First-principles data

Crystal, Symmetry, System, Theory, Remark, Result
Hf₂NiZr, P4/mmm, "(110) facet, 11.2 Å thin film", HSE12, -, density of states within about 0.2 eV of the Fermi energy 0.627 states/eV per atom
GaIn₅Mg₄, -, "(001)-cut slab, thickness: approx. 14 Å, indexing: ordered cell, substitution: Al for outermost In", LDA, -, density of states within about 0.2 eV of the Fermi energy 0.407 states/eV per atom
HfZrSn, P-62m, "(10-10) surface, 13.3 Å film", r²SCAN, -, density of states within about 0.2 eV of the Fermi energy 0.778 states/eV per atom
VSn, P6/mmm, -, LDA, "doubtful: the average over energy may be far from the value at the Fermi level itself, and can even change the other way", density of states within about 0.2 eV of the Fermi energy 0.870 states/eV per atom
NTiZr₂, Immm, "(010) facet, 8.1 Å thin film", vdW-DF-C09, -, density of states within about 0.2 eV of the Fermi energy 0.908 states/eV per atom
AgIrMoW, -, "(001)-cut slab, thickness: approx. 10 Å, indexing: ordered cell, substitution: Nb for outermost Mo", GGA-PBEsol, -, density of states within about 0.2 eV of the Fermi energy 0.726 states/eV per atom
CaMgY2, P4/mmm, "(110) surface, 5.3 Å film", HSE12s, -, density of states within about 0.2 eV of the Fermi energy 0.820 states/eV per atom
Mg2Pt4Pd2B, -, "(101) film, about 9 Å thick ({111} on the underlying cubic axes), with Cd for the outermost Mg", LDA, doubtful, density of states within about 0.2 eV of the Fermi energy 0.573 states/eV per atom
KP₂Rh₂, I4/mmm, "(101) facet, 11.1 Å thin film", vdW-DF-cx, -, density of states within about 0.2 eV of the Fermi energy 0.493 states/eV per atom
Ag₂BaGa₂Mg₂, R3̄m, "(101̄1) facet, 7.8 Å thin film", r²SCAN, -, density of states within about 0.2 eV of the Fermi energy 0.534 states/eV per atom
CuFePt, Imm2, "(010) facet, 9.1 Å thin film", r²SCAN, -, density of states within about 0.2 eV of the Fermi energy 0.566 states/eV per atom; spin polarisation near the Fermi level -48.09 %; largest local magnetic moment (spin contribution) 3.318 μ_B
CrMo₄Ta₃, P4/mmm, "(110) facet, 6.7 Å thin film", HSE, -, density of states within about 0.2 eV of the Fermi energy 0.832 states/eV per atom
CoCuRu₂, P6̄m2, "(112̄0) facet, 7.8 Å thin film", GGA-PBEsol, -, density of states within about 0.2 eV of the Fermi energy 1.173 states/eV per atom; spin polarisation near the Fermi level -0.43 %; largest local magnetic moment (spin contribution) 1.641 μ_B
CuSb₂U, P4/nmm, "(100) facet, 8.6 Å thin film", GGA-PBEsol, -, density of states within about 0.2 eV of the Fermi energy 2.072 states/eV per atom; spin polarisation near the Fermi level 75.30 %; largest local magnetic moment (spin contribution) 2.175 μ_B
Fe₃GeSn, -, "(101̄1)-cut slab, thickness: approx. 8 Å, indexing: ordered cell, substitution: Ru for outermost Fe", r²SCAN, -, density of states within about 0.2 eV of the Fermi energy 0.531 states/eV per atom; spin polarisation near the Fermi level -9.84 %; largest local magnetic moment (spin contribution) 2.510 μ_B
Ca₄PSn, P4/mmm, "(101) facet, 16.4 Å thin film", HISS+SOC, -, density of states within about 0.2 eV of the Fermi energy 0.314 states/eV per atom
GeLaPt₂, Pnma, "(100) facet, 3.8 Å thin film", r2SCAN+SOC, doubtful, density of states within about 0.2 eV of the Fermi energy 0.559 states/eV per atom
PdPt₂Ti₂, P4/mbm, "(100) facet, 14.6 Å thin film", GGA-PBEsol, -, density of states within about 0.2 eV of the Fermi energy 0.916 states/eV per atom
Al₅Cu₄Ni, P4/mmm, "(101) facet, 8.7 Å thin film", HSE, doubtful, density of states within about 0.2 eV of the Fermi energy 0.220 states/eV per atom
Ru₄VZr₅, P4/mmm, -, HSE, not the ground state; doubtful, density of states within about 0.2 eV of the Fermi energy 0.474 states/eV per atom
CoPt₂W, I4/mmm, "(100) facet, 7.5 Å thin film", LDA, -, density of states within about 0.2 eV of the Fermi energy 1.238 states/eV per atom; spin polarisation near the Fermi level -42.30 %; largest local magnetic moment (spin contribution) 1.448 μ_B
Co₂GaIr, F4̄3m, "(110) facet, 8.2 Å thin film", HSE, -, density of states within about 0.2 eV of the Fermi energy 0.282 states/eV per atom; spin polarisation near the Fermi level 0.22 %; largest local magnetic moment (spin contribution) 2.357 μ_B
La2PdCuGe2, P-6m2, "(11-20) surface, 4.3 Å film", optB88-vdW, -, density of states within about 0.2 eV of the Fermi energy 1.063 states/eV per atom
Pd₂Ti, I4/mmm, "(001) facet, 12.9 Å thin film", HSE, -, density of states within about 0.2 eV of the Fermi energy 0.629 states/eV per atom
Mo₃Ti, Cmmm, -, HSEsol, -, density of states within about 0.2 eV of the Fermi energy 0.653 states/eV per atom; avg. Fermi velocity v_F 5.587 10⁵ m/s
CaPtZn₂, R3m, -, MVS, -, density of states within about 0.2 eV of the Fermi energy 0.449 states/eV per atom; avg. Fermi velocity v_F 6.909 10⁵ m/s
Sc2AsS, R-3m, "(11-20) surface, 3.7 Å film", HSE, -, density of states within about 0.2 eV of the Fermi energy 0.499 states/eV per atom
AgGa₂PtSr, P4/nmm, -, r2SCAN+SOC, -, density of states within about 0.2 eV of the Fermi energy 0.487 states/eV per atom
CoFe₂, P3̄m1, -, HSE, -, density of states within about 0.2 eV of the Fermi energy 0.248 states/eV per atom; spin polarisation near the Fermi level -22.87 %; largest local magnetic moment (spin contribution) 3.083 μ_B
La₂PSb₂Sc₂, I4/mmm, -, HSE, -, density of states within about 0.2 eV of the Fermi energy 0.645 states/eV per atom
NiPd₃, I4/mmm, "(100) facet, 3.8 Å thin film", GGA-PBEsol, -, density of states within about 0.2 eV of the Fermi energy 1.705 states/eV per atom; spin polarisation near the Fermi level -61.33 %; largest local magnetic moment (spin contribution) 1.028 μ_B
Ni₂PTe₂, P6₃/mmc, "nanosheet, layer number N = 1", LDA, -, density of states within about 0.2 eV of the Fermi energy 0.535 states/eV per atom